Relaxed structures from a DFT study of the reaction O-AlMe(OiPr)* + O → O-Al(OiPr)(CH2)* + OH (hydrogen abstraction by a radical; following O-H* + AlMe2(OiPr) → O-AlMe(OiPr)* + CH4; the grafted Al is bonded to one O and one OH of the surface) on hydroxylated α-Al2O3(0001), with 15.3 bridging OH per nm²

They can include metastable forms, forms that only their symmetry keeps from distorting, and reference structures, such as a clean host or a free molecule. Many lattices were held, and may come from another functional. Learned potentials proposed many of the starting structures, and made any amorphous part.

A slab (50 Al, 4 C, 29 H and 85 O atoms, net moment 1 μB), relaxed in r2SCAN+rVV10 with the first 35 atoms held:
168
Lattice="12.5758 0 0 -6.2879 10.891 0 0 0 25" pbc="T T F"
Al 0.001 0 6
Al 8.085 1.556 6
Al 3.594 3.112 6
Al -0.897 4.668 6
Al 7.187 6.224 6
Al 2.696 7.78 6
Al -1.796 9.335 6
O 11.002 0.59 6.137
O 1.299 1.069 6.137
O 3.871 1.453 6.137
O 6.511 2.146 6.137
O 9.383 2.625 6.137
O -0.621 3.009 6.137
O 2.019 3.702 6.137
O 4.892 4.181 6.137
O 7.464 4.565 6.137
O -2.472 5.258 6.137
O 0.401 5.737 6.137
O 2.972 6.121 6.137
O 5.612 6.814 6.137
O -4.091 7.293 6.137
O -1.519 7.677 6.137
O 1.121 8.369 6.137
O 3.994 8.848 6.137
O 6.565 9.233 6.137
O -3.37 9.925 6.137
O -0.498 10.404 6.137
O 2.074 10.788 6.137
Al 5.39 1.038 7.002
Al 0.899 2.594 7.002
Al 8.984 4.149 7.002
Al 4.492 5.705 7.002
Al 0.001 7.261 7.002
Al -4.49 8.817 7.002
Al 3.594 10.373 7.002
Al 2.695 0.517 7.278
Al 10.78 2.075 7.279
Al 6.291 3.631 7.279
Al 1.795 5.187 7.276
Al -2.694 6.743 7.279
Al 5.392 8.298 7.28
Al 0.899 9.856 7.278
O 4.278 0.069 8.281
O 6.79 0.562 8.278
O 9.601 0.932 8.278
O -0.214 1.617 8.278
O 2.298 2.11 8.27
O 5.11 2.49 8.278
O 7.869 3.179 8.28
O 10.381 3.669 8.274
O 0.614 4.041 8.273
O 3.376 4.735 8.282
O 5.888 5.227 8.279
O 8.7 5.599 8.277
O -1.117 6.294 8.271
O 1.4 6.789 8.273
O 4.206 7.154 8.281
O 6.971 7.844 8.279
O -3.093 8.339 8.276
O -0.282 8.715 8.28
O 2.478 9.404 8.283
O 4.991 9.892 8.278
O -4.772 10.265 8.275
Al 3.597 3.102 9.142
Al -0.904 4.669 9.149
Al 2.693 7.784 9.148
Al 8.09 1.559 9.152
Al 7.191 6.222 9.152
Al -1.799 9.338 9.152
Al -6.282 10.882 9.152
Al 5.393 1.038 9.612
Al 0.888 2.576 9.597
Al 8.985 4.154 9.615
Al 4.492 5.709 9.603
Al -0.014 7.277 9.6
Al -4.485 8.813 9.611
Al 3.597 10.378 9.609
O 2.207 3.574 10.435
O 0.211 5.641 10.414
O 8.366 0.128 10.46
O 11.193 0.478 10.467
O 1.121 0.957 10.459
O 3.874 1.681 10.464
O 6.695 2.038 10.471
O 9.201 2.523 10.467
O -0.613 3.23 10.457
O 4.693 4.083 10.473
O 7.458 4.789 10.462
O -2.278 5.141 10.464
O 2.955 6.347 10.463
O 5.796 6.704 10.462
O 8.302 7.182 10.467
O -1.525 7.906 10.458
O 1.304 8.254 10.482
O 3.812 8.739 10.461
O 6.57 9.456 10.459
O -3.179 9.814 10.463
O -0.675 10.299 10.467
Al 1.756 5.152 11.256
Al 2.708 0.515 11.392
Al 10.79 2.076 11.396
Al 6.286 3.634 11.394
Al -2.687 6.726 11.405
Al 5.405 8.301 11.387
Al 0.913 9.867 11.384
Al -0.011 0.024 11.721
Al 8.071 1.588 11.721
Al 3.563 3.145 11.714
Al -0.876 4.666 11.735
Al 7.16 6.244 11.719
Al 2.705 7.807 11.721
Al -1.804 9.336 11.716
O -1.318 6.205 12.539
O 6.946 0.45 12.609
O 9.608 1.102 12.57
O -0.407 1.544 12.622
O 2.442 2.018 12.593
O 5.092 2.685 12.576
O 7.655 3.103 12.628
O -2.014 3.54 12.616
O 0.667 4.349 12.596
O 3.11 4.724 12.581
O 6.023 5.119 12.599
H 3.867 5.343 12.622
O 8.682 5.761 12.578
O 4.227 7.31 12.556
O 6.766 7.768 12.622
O -2.948 8.224 12.602
H 7.525 8.378 12.642
O -0.25 8.876 12.586
O 2.288 9.331 12.612
O 5.145 9.779 12.597
H 3.039 9.95 12.645
O -4.758 10.441 12.565
O -2.208 10.864 12.623
H 4.828 0.595 12.651
H 0.343 2.165 12.662
H 8.4 3.731 12.66
O 1.575 6.72 12.714
H 0.703 7.18 12.714
H 7.351 0.176 13.437
H -1.602 3.282 13.448
H 6.399 4.849 13.442
H 5.516 9.499 13.439
H 9.774 1.383 13.471
H 2.774 1.783 13.464
H 5.272 2.91 13.489
H 8.831 6.023 13.487
H -1.06 6.257 13.489
H 4.371 7.519 13.48
H -2.608 7.995 13.471
H -0.15 9.236 13.47
H -4.592 10.687 13.476
Al 1.408 5.249 13.925
O -0.02 5.959 14.758
H 0.9 8.438 15.231
H 3.566 4.276 15.284
C 2.56 4.687 15.399
H -1.617 8.042 15.364
H -2.236 6.494 15.996
C -0.081 6.657 15.978
H 1.992 7.289 16.01
C -1.47 7.264 16.125
C 0.995 7.735 16.067
H 2.28 4.729 16.455
H 0.074 5.95 16.813
H 0.921 8.295 17.005
H -1.608 7.73 17.105

A slab (50 Al, 4 C, 29 H and 85 O atoms, net moment 1 μB), relaxed in r2SCAN+rVV10 with the first 35 atoms held:
168
Lattice="12.5758 0 0 -6.2879 10.891 0 0 0 25" pbc="T T F"
Al 0.001 0 6
Al 8.085 1.556 6
Al 3.594 3.112 6
Al -0.897 4.668 6
Al 7.187 6.224 6
Al 2.696 7.78 6
Al -1.796 9.335 6
O 11.002 0.59 6.137
O 1.299 1.069 6.137
O 3.871 1.453 6.137
O 6.511 2.146 6.137
O 9.383 2.625 6.137
O -0.621 3.009 6.137
O 2.019 3.702 6.137
O 4.892 4.181 6.137
O 7.464 4.565 6.137
O -2.472 5.258 6.137
O 0.401 5.737 6.137
O 2.972 6.121 6.137
O 5.612 6.814 6.137
O -4.091 7.293 6.137
O -1.519 7.677 6.137
O 1.121 8.369 6.137
O 3.994 8.848 6.137
O 6.565 9.233 6.137
O -3.37 9.925 6.137
O -0.498 10.404 6.137
O 2.074 10.788 6.137
Al 5.39 1.038 7.002
Al 0.899 2.594 7.002
Al 8.984 4.149 7.002
Al 4.492 5.705 7.002
Al 0.001 7.261 7.002
Al -4.49 8.817 7.002
Al 3.594 10.373 7.002
Al 2.695 0.517 7.278
Al 10.78 2.075 7.279
Al 6.291 3.631 7.279
Al 1.796 5.187 7.276
Al -2.694 6.743 7.279
Al 5.392 8.298 7.281
Al 0.899 9.856 7.278
O 4.278 0.069 8.28
O 6.79 0.562 8.278
O 9.601 0.933 8.278
O -0.214 1.617 8.278
O 2.298 2.11 8.27
O 5.11 2.49 8.278
O 7.87 3.18 8.28
O 10.381 3.669 8.274
O 0.614 4.041 8.272
O 3.376 4.735 8.282
O 5.888 5.227 8.279
O 8.7 5.599 8.277
O -1.117 6.294 8.27
O 1.4 6.789 8.273
O 4.206 7.154 8.281
O 6.972 7.844 8.28
O -3.093 8.339 8.276
O -0.282 8.715 8.279
O 2.478 9.405 8.283
O 4.991 9.892 8.278
O -4.772 10.264 8.276
Al 3.597 3.102 9.142
Al -0.904 4.669 9.148
Al 2.692 7.785 9.149
Al 8.09 1.559 9.152
Al 7.191 6.222 9.153
Al -1.799 9.338 9.152
Al -6.282 10.882 9.153
Al 5.394 1.039 9.612
Al 0.889 2.575 9.596
Al 8.986 4.155 9.615
Al 4.492 5.709 9.604
Al -0.013 7.277 9.599
Al -4.486 8.814 9.612
Al 3.598 10.378 9.61
O 2.208 3.571 10.434
O 0.213 5.641 10.414
O 8.367 0.13 10.459
O 11.193 0.479 10.467
O 1.122 0.957 10.459
O 3.875 1.681 10.463
O 6.696 2.039 10.47
O 9.202 2.524 10.468
O -0.611 3.23 10.457
O 4.694 4.083 10.472
O 7.459 4.79 10.462
O -2.277 5.141 10.462
O 2.953 6.347 10.466
O 5.795 6.704 10.463
O 8.302 7.183 10.469
O -1.525 7.906 10.457
O 1.305 8.255 10.48
O 3.811 8.738 10.462
O 6.569 9.455 10.46
O -3.178 9.813 10.464
O -0.675 10.299 10.464
Al 1.759 5.148 11.257
Al 2.709 0.515 11.391
Al 10.792 2.077 11.398
Al 6.287 3.635 11.394
Al -2.685 6.726 11.404
Al 5.402 8.301 11.389
Al 0.913 9.87 11.382
Al -0.011 0.023 11.721
Al 8.072 1.589 11.722
Al 3.564 3.145 11.714
Al -0.871 4.666 11.732
Al 7.161 6.245 11.719
Al 2.7 7.808 11.724
Al -1.801 9.338 11.716
O -1.308 6.211 12.533
O 6.944 0.453 12.605
O 9.609 1.106 12.571
O -0.405 1.544 12.622
O 2.444 2.017 12.594
O 5.093 2.686 12.576
O 7.657 3.105 12.627
O -2.009 3.544 12.618
O 0.673 4.351 12.596
O 3.111 4.725 12.577
O 6.025 5.119 12.601
H 3.868 5.343 12.62
O 8.685 5.763 12.58
O 4.221 7.31 12.557
O 6.765 7.768 12.623
O -2.941 8.224 12.609
H 7.521 8.382 12.645
O -0.243 8.877 12.575
O 2.287 9.334 12.612
O 5.144 9.779 12.598
H 3.041 9.951 12.645
O -4.757 10.439 12.565
O -2.207 10.866 12.622
H 4.832 0.593 12.65
H 0.345 2.164 12.663
H 8.401 3.733 12.66
O 1.554 6.733 12.723
H 0.678 7.185 12.69
H 7.338 0.176 13.437
H 6.404 4.847 13.441
H 5.51 9.499 13.441
H 9.774 1.387 13.472
H 2.788 1.774 13.458
H 5.271 2.909 13.49
H -1.598 3.293 13.451
H 8.823 6.028 13.49
H -1.099 6.207 13.498
H 4.364 7.508 13.484
H -2.578 7.994 13.468
H -0.12 9.192 13.473
H -4.591 10.685 13.476
Al 1.387 5.272 13.93
O -0.092 5.848 14.771
H 3.663 4.579 15.242
H -0.83 8.404 15.331
C 2.618 4.864 15.392
H 0.931 8.18 15.486
H -2.399 6.529 15.896
C -0.038 7.955 15.945
C -0.249 6.446 16.033
H 2.375 4.872 16.457
H -1.774 5.034 16.616
C -1.634 6.117 16.567
H 0.499 6.039 16.732
H -0.075 8.425 16.932
H -1.796 6.539 17.563

A slab (50 Al, 4 C, 29 H and 85 O atoms, net moment 1 μB), relaxed in r2SCAN+rVV10 with the first 35 atoms held:
168
Lattice="12.5758 0 0 -6.2879 10.891 0 0 0 25" pbc="T T F"
Al 0.001 0 6
Al 8.085 1.556 6
Al 3.594 3.112 6
Al -0.897 4.668 6
Al 7.187 6.224 6
Al 2.696 7.78 6
Al -1.796 9.335 6
O 11.002 0.59 6.137
O 1.299 1.069 6.137
O 3.871 1.453 6.137
O 6.511 2.146 6.137
O 9.383 2.625 6.137
O -0.621 3.009 6.137
O 2.019 3.702 6.137
O 4.892 4.181 6.137
O 7.464 4.565 6.137
O -2.472 5.258 6.137
O 0.401 5.737 6.137
O 2.972 6.121 6.137
O 5.612 6.814 6.137
O -4.091 7.293 6.137
O -1.519 7.677 6.137
O 1.121 8.369 6.137
O 3.994 8.848 6.137
O 6.565 9.233 6.137
O -3.37 9.925 6.137
O -0.498 10.404 6.137
O 2.074 10.788 6.137
Al 5.39 1.038 7.002
Al 0.899 2.594 7.002
Al 8.984 4.149 7.002
Al 4.492 5.705 7.002
Al 0.001 7.261 7.002
Al -4.49 8.817 7.002
Al 3.594 10.373 7.002
Al 2.695 0.518 7.278
Al 10.78 2.075 7.279
Al 6.291 3.631 7.279
Al 1.795 5.187 7.276
Al -2.694 6.743 7.279
Al 5.392 8.298 7.28
Al 0.898 9.856 7.278
O 4.278 0.069 8.281
O 6.79 0.561 8.279
O 9.601 0.932 8.278
O -0.214 1.617 8.279
O 2.298 2.11 8.27
O 5.11 2.489 8.278
O 7.87 3.179 8.28
O 10.381 3.669 8.274
O 0.614 4.041 8.272
O 3.376 4.735 8.281
O 5.888 5.227 8.278
O 8.7 5.599 8.277
O -1.117 6.294 8.271
O 1.4 6.789 8.273
O 4.206 7.154 8.28
O 6.972 7.844 8.28
O -3.093 8.339 8.276
O -0.282 8.715 8.28
O 2.478 9.405 8.283
O 4.991 9.893 8.278
O -4.772 10.265 8.276
Al 3.597 3.103 9.142
Al -0.904 4.669 9.149
Al 2.693 7.784 9.146
Al 8.09 1.559 9.152
Al 7.191 6.222 9.153
Al -1.799 9.337 9.152
Al -6.282 10.882 9.152
Al 5.392 1.038 9.612
Al 0.888 2.575 9.597
Al 8.985 4.154 9.614
Al 4.492 5.709 9.603
Al -0.014 7.276 9.6
Al -4.485 8.813 9.611
Al 3.597 10.379 9.609
O 2.206 3.574 10.435
O 0.212 5.64 10.415
O 8.366 0.128 10.46
O 11.193 0.478 10.467
O 1.121 0.957 10.459
O 3.873 1.681 10.464
O 6.695 2.038 10.471
O 9.201 2.523 10.467
O -0.612 3.23 10.458
O 4.694 4.083 10.47
O 7.458 4.79 10.461
O -2.278 5.141 10.463
O 2.955 6.348 10.461
O 5.796 6.704 10.462
O 8.302 7.183 10.468
O -1.523 7.906 10.459
O 1.304 8.255 10.482
O 3.813 8.739 10.46
O 6.57 9.456 10.459
O -3.179 9.814 10.464
O -0.675 10.299 10.467
Al 1.758 5.151 11.26
Al 2.708 0.515 11.393
Al 10.791 2.076 11.396
Al 6.286 3.634 11.393
Al -2.686 6.726 11.407
Al 5.405 8.302 11.388
Al 0.913 9.868 11.385
Al -0.011 0.024 11.721
Al 8.071 1.588 11.721
Al 3.563 3.146 11.713
Al -0.876 4.666 11.734
Al 7.16 6.244 11.719
Al 2.707 7.809 11.717
Al -1.804 9.338 11.716
O -1.32 6.204 12.54
O 6.946 0.45 12.609
O 9.607 1.102 12.571
O -0.407 1.543 12.622
O 2.44 2.019 12.591
O 5.092 2.685 12.575
O 7.655 3.103 12.627
O -2.014 3.54 12.616
O 0.664 4.356 12.607
O 3.113 4.726 12.571
O 6.023 5.118 12.599
H 3.869 5.345 12.614
O 8.682 5.76 12.577
O 4.226 7.311 12.555
O 6.766 7.768 12.622
O -2.944 8.224 12.608
H 7.524 8.378 12.644
O -0.25 8.877 12.59
O 2.289 9.331 12.611
O 5.145 9.779 12.597
H 3.04 9.952 12.645
O -4.757 10.44 12.565
O -2.208 10.866 12.623
H 4.827 0.598 12.65
H 0.343 2.164 12.664
H 8.4 3.731 12.659
O 1.569 6.727 12.708
H 0.695 7.183 12.691
H 7.348 0.178 13.439
H -1.604 3.283 13.448
H 6.399 4.848 13.441
H 5.514 9.499 13.44
H 9.774 1.384 13.471
H 2.768 1.789 13.465
H 5.27 2.91 13.489
H 8.832 6.017 13.487
H -1.038 6.222 13.489
H 4.369 7.516 13.48
H -2.581 7.991 13.466
H -0.155 9.241 13.475
H -4.59 10.683 13.476
Al 1.391 5.273 13.933
O -0.049 5.969 14.756
H 1.28 8.305 14.926
H 3.606 4.359 15.23
C 2.586 4.727 15.375
H -1.064 7.578 15.487
C -0.2 6.94 15.766
C 1.019 7.852 15.888
H 1.886 7.278 16.23
H 2.325 4.738 16.436
H 0.833 8.651 16.613
H -1.405 5.628 16.983
C -0.533 6.276 17.094
H 0.309 5.659 17.422
H -0.743 7.018 17.87

A slab (50 Al, 4 C, 29 H and 85 O atoms, net moment 1 μB), relaxed in r2SCAN+rVV10 with the first 35 atoms held:
168
Lattice="12.5758 0 0 -6.2879 10.891 0 0 0 25" pbc="T T F"
Al 0.001 0 6
Al 8.085 1.556 6
Al 3.594 3.112 6
Al -0.897 4.668 6
Al 7.187 6.224 6
Al 2.696 7.78 6
Al -1.796 9.335 6
O 11.002 0.59 6.137
O 1.299 1.069 6.137
O 3.871 1.453 6.137
O 6.511 2.146 6.137
O 9.383 2.625 6.137
O -0.621 3.009 6.137
O 2.019 3.702 6.137
O 4.892 4.181 6.137
O 7.464 4.565 6.137
O -2.472 5.258 6.137
O 0.401 5.737 6.137
O 2.972 6.121 6.137
O 5.612 6.814 6.137
O -4.091 7.293 6.137
O -1.519 7.677 6.137
O 1.121 8.369 6.137
O 3.994 8.848 6.137
O 6.565 9.233 6.137
O -3.37 9.925 6.137
O -0.498 10.404 6.137
O 2.074 10.788 6.137
Al 5.39 1.038 7.002
Al 0.899 2.594 7.002
Al 8.984 4.149 7.002
Al 4.492 5.705 7.002
Al 0.001 7.261 7.002
Al -4.49 8.817 7.002
Al 3.594 10.373 7.002
Al 2.696 0.517 7.278
Al 10.78 2.075 7.278
Al 6.291 3.631 7.279
Al 1.796 5.187 7.276
Al -2.694 6.743 7.278
Al 5.392 8.298 7.28
Al 0.898 9.856 7.278
O 4.279 0.069 8.281
O 6.79 0.562 8.279
O 9.601 0.932 8.278
O -0.214 1.617 8.278
O 2.298 2.11 8.271
O 5.11 2.49 8.279
O 7.869 3.179 8.281
O 10.381 3.669 8.274
O 0.614 4.041 8.272
O 3.376 4.735 8.282
O 5.887 5.227 8.279
O 8.7 5.599 8.277
O -1.117 6.294 8.27
O 1.4 6.789 8.272
O 4.206 7.154 8.281
O 6.971 7.844 8.28
O -3.094 8.339 8.275
O -0.282 8.715 8.279
O 2.478 9.405 8.282
O 4.991 9.892 8.278
O -4.772 10.265 8.276
Al 3.597 3.102 9.144
Al -0.904 4.669 9.148
Al 2.692 7.784 9.147
Al 8.09 1.559 9.152
Al 7.19 6.222 9.153
Al -1.799 9.337 9.153
Al -6.281 10.882 9.152
Al 5.393 1.038 9.613
Al 0.889 2.576 9.596
Al 8.984 4.154 9.614
Al 4.491 5.709 9.604
Al -0.014 7.276 9.599
Al -4.485 8.814 9.611
Al 3.597 10.378 9.608
O 2.207 3.574 10.436
O 0.212 5.64 10.412
O 8.366 0.129 10.459
O 11.193 0.478 10.466
O 1.121 0.957 10.459
O 3.874 1.682 10.465
O 6.695 2.039 10.472
O 9.201 2.523 10.467
O -0.612 3.229 10.456
O 4.693 4.084 10.474
O 7.457 4.789 10.462
O -2.279 5.138 10.463
O 2.954 6.347 10.465
O 5.795 6.704 10.463
O 8.301 7.183 10.467
O -1.526 7.907 10.454
O 1.306 8.255 10.479
O 3.813 8.739 10.459
O 6.57 9.456 10.46
O -3.179 9.814 10.465
O -0.675 10.298 10.468
Al 1.756 5.151 11.26
Al 2.71 0.515 11.392
Al 10.79 2.075 11.39
Al 6.286 3.635 11.395
Al -2.688 6.727 11.402
Al 5.405 8.301 11.387
Al 0.914 9.868 11.384
Al -0.01 0.023 11.72
Al 8.071 1.587 11.722
Al 3.562 3.149 11.717
Al -0.877 4.666 11.732
Al 7.16 6.244 11.72
Al 2.706 7.808 11.719
Al -1.801 9.337 11.718
O -1.324 6.205 12.528
O 6.944 0.449 12.606
O 9.609 1.105 12.57
O -0.404 1.545 12.621
O 2.441 2.018 12.593
O 5.091 2.686 12.578
O 7.656 3.103 12.629
O -2.006 3.536 12.624
O 0.666 4.355 12.598
O 3.108 4.728 12.584
O 6.025 5.118 12.602
H 3.865 5.347 12.624
O 8.682 5.76 12.577
O 4.226 7.31 12.555
O 6.766 7.769 12.622
O -2.944 8.224 12.607
H 7.525 8.379 12.645
O -0.243 8.867 12.579
O 2.289 9.331 12.609
O 5.145 9.78 12.597
H 3.041 9.95 12.644
O -4.758 10.442 12.566
O -2.207 10.865 12.623
H 4.831 0.594 12.651
H 0.351 2.161 12.655
H 8.399 3.733 12.66
O 1.557 6.732 12.713
H 0.697 7.217 12.697
H 7.336 0.172 13.44
H -1.559 3.242 13.425
H 6.409 4.849 13.442
H 5.514 9.498 13.439
H 9.77 1.392 13.47
H 2.773 1.78 13.463
H 5.271 2.92 13.489
H 8.838 6.015 13.488
H -1.046 6.289 13.471
H 4.367 7.518 13.479
H -2.588 7.988 13.468
H -0.123 9.163 13.484
H -4.593 10.691 13.477
Al 1.369 5.291 13.927
O -0.03 6.08 14.739
H -2.351 4.918 15.207
H 3.419 4.143 15.304
C 2.492 4.712 15.414
H -2.521 6.66 15.53
C -2.089 5.721 15.904
C -0.575 5.864 16.018
H -0.174 4.928 16.445
H 2.294 4.923 16.467
H -0.591 7.953 16.536
H -2.55 5.509 16.873
C -0.196 7.014 16.939
H 0.891 7.104 17.003
H -0.597 6.875 17.948
